DFT results

According to r2SCAN+rVV10, CF2 on O-precovered W(110) (half monolayer, threefold hollows, 2×1 periodicity) (coverage 0.88 per nm², intact) (remark: at best metastable, as a reacted form is lower in r2SCAN+rVV10) has a shortest bond from adsorbate F to surface W of 2.32 Å, a shortest bond from adsorbate C to surface W of 2.10 Å and a largest change in C-F bond length on adsorption of 0.182 Å. At the HSE06 on r2SCAN+rVV10 geometries level, P42/nmc tetragonal ZrO2 containing 3.12% indium and 3.12% tantalum on the metal sites (stress-free, one quasi-random Zr30InTaO64 cell) (remark: the same calculation in r2SCAN+rVV10 missed its lab check) shows an energy relative to the polar Pca21 phase of 33.5 meV per formula unit.